r²SCAN predicts that a Zn atom (bonded to 4 O; 3.37 Å from the defect) at interstitial H (charge -1; as a hydroxyl; nearest metals In at 2.6 Å, Zn at 2.6 Å, Ga at 2.7 Å, In at 2.7 Å and In at 2.7 Å) in amorphous InGaZnO$_4$ (remark: not checked against measurements; a learned potential made the glass; metals trap two of the electrons, and in HSE06 such forms are almost never as stable as charge +1; without the cell's charged background, about 0.2 eV higher per unit of positive charge; with the core hole its sign may differ) has an initial-state chemical shift of the Zn 1s binding energy from its mean in the defect-free film of 0.40 eV and a Zn 1s binding energy shift without final-state effects, relative to the same atom in the absence of the defect of -0.09 eV.